DFT results

Compound; Space group; System; Theory; Maximum directional κ_lat at T = 300 K from the phonon BTE with PBEsol force constants [W/m-K]; Average lattice thermal conductivity of the isotopically pure crystal at 300 K (BTE, PBEsol) [W/m-K]; Relative contribution of four-phonon processes to the scattering of heat-carrying modes at 300 K, from the Boltzmann transport equation with the PBEsol functional [%]; Mean free path at which the normalised cumulative κ_ph reaches 0.5 at 300 K in PBEsol BTE calculations [nm]; κ_L along a at 300 K (PBEsol, phonon BTE) [W/m-K]; b-axis lattice thermal conductivity κ_lat at 300 K (PBEsol, phonon BTE) [W/m-K]
CA2 (CaAl4O7); No. 15; temperature: 300; DFT (PBEsol); 7.52; 5.62; 9.6; 18.1; 5.15; 4.20
Bi3GaS6; No. 36; temperature: 300; DFT (PBEsol); 1.04; 0.86; 14.2; 24.3; 0.88; 0.67
Bi2Mg4O9; No. 165; temperature: 300, grain: 20; DFT (PBEsol); 8.43; 7.47; 2.9; 87.8; 6.90; 6.90
ilmenite-type ZnSnO3; R-3; temperature: 300; DFT (PBEsol); 6.62; 6.24; 14.0; 43.0; 6.62; 6.62